1. Sc2WRh9 (P4/mmm): r²SCAN+SOC average DOS within approximately ±0.4 eV of the Fermi level 0.819 states/eV per atom
2. Sr8RhAu2 (C2/m, monoclinic), silver dopant on a gold site (Ag_Au), 1-in-6 replacement: hybrid DFT (HSE06) average DOS within approximately ±0.4 eV of the Fermi level 0.578 states/eV per atom
3. TaV2Fe3 (P4/mmm), (101) surface, 10.7 Å film: r²SCAN+rVV10 average DOS within approximately ±0.2 eV of the Fermi level 0.587 states/eV per atom
4. Ca2PtGe2 (C2/m, monoclinic), neutral platinum on the germanium site (Pt_Ge) (9-fold site), calculated in a cell of 30 atoms: DFT (r2SCAN) average DOS within approximately ±0.4 eV of the Fermi level 0.399 states/eV per atom
5. Ta3MoSi2 (Fmm2, orthorhombic), neutral silicon on the molybdenum site (Si_Mo), calculated in a cell of 36 atoms: DFT (r2SCAN) average DOS within approximately ±0.4 eV of the Fermi level 0.610 states/eV per atom
6. YbHg (Pm-3m, cubic), neutral missing ytterbium atom (v_Yb), 32-atom supercell, Yb-rich conditions: DFT (r2SCAN) formation energy 2.12 eV
7. L21 YAg2In, (110) face, 4.9 Å thick film: hybrid DFT (HSE06) calculated E_gap 0.00 eV
8. TaWS3Te (Cm, monoclinic), 2D sheet, number of layers: 1: rVV10 formation enthalpy -0.67 eV per atom
9. Bi3TeSe3 (P2_1/m, monoclinic): DFT (r2SCAN) unit-cell edge length a 9.359 Å, unit cell dimension b 4.111 Å, unit-cell parameter c 12.01 Å
10. BeHgS2 (Pmn2_1, orthorhombic), (010) face, 7.6 Å thick film: hybrid DFT (HSE06) calculated E_gap 2.36 eV
11. SnGeSSe3 (P21/m), sheet, 2 layers: MACE-MPA-0+D3(BJ) (machine-learned potential) cleavage energy 0.41 J/m2
12. CoPtNi2 (P4mm, tetragonal), (110) face, 7.4 Å thick film: DFT (r2SCAN) magnetic moment per atom 0.98 μB per atom
13. SrAg5Se4 (Immm, orthorhombic), neutral missing silver atom (v_Ag) (4-fold site), calculated in a cell of 30 atoms: DFT (r2SCAN) average DOS within approximately ±0.4 eV of the Fermi level 0.418 states/eV per atom
14. Al6PAs5 (C2, monoclinic), (100) face, 6.0 Å thick film: r²SCAN+D3(BJ) electron affinity 5.01 eV
15. Sr2Sn2Bi (Cmmm, orthorhombic), (110) face, 4.4 Å thick film: DFT (PBEsol) workfunction 3.41 eV
16. Y6TaNbO14 (C2/m), neutral O vacancy (site 4 of 5), 44-atom cell: DD-PBE0 calculated maximum gap around the Fermi energy 2.385 eV, calculated E_LUMO − E_HOMO 1.954 eV, total spin magnetic moment of the cell 2 μB, largest local spin magnetic moment μ_spin 0.523 μB
17. LaYAuZn (F-43m, cubic), neutral lanthanum on the gold site (La_Au), 32-atom supercell, referenced to the pure elements: DFT (r2SCAN) formation energy 2.40 eV
18. ScAuGa (P31m), Li substituting for Au (next to 6 Ga and 3 Sc), 1 in 9: DFT (PBEsol) average DOS within approximately ±0.4 eV of the Fermi level 0.433 states/eV per atom
19. SrCu3Ge2 (C2/m, monoclinic), (110) face, 7.8 Å thick film: WC workfunction 3.14 eV
20. CsAgC2 (P4_2/mmc, tetragonal), neutral oxygen at an interstitial site (O_i), calculated in a cell of 32 atoms: hybrid DFT (HSE06) largest host-atom relaxation distance 0.904 Å
21. CaV2O5 (P2_1/m, monoclinic), phosphorus dopant on an oxygen site (P_O) (next to 3 V), 1-in-20 replacement: DD-RSH-CAM calculated maximum gap around the Fermi energy 3.145 eV, calculated E_LUMO − E_HOMO 3.145 eV, total spin magnetic moment of the cell 1 μB, largest local spin magnetic moment μ_spin 0.826 μB
22. Sr5CaO6 (C2/m, monoclinic), (010) face, 5.4 Å thick film: hybrid DFT (HSE06) calculated min. direct gap 2.073 eV
23. LaRu4Cu3O12 (Im-3, cubic): r²SCAN+rVV10 average DOS within approximately ±0.4 eV of the Fermi level 0.732 states/eV per atom
24. FrLiPo (P4/nmm, tetragonal), (100) face, 12.9 Å thick film: PET-MAD-S 1.6 (machine-learned potential) surface energy 0.28 J/m2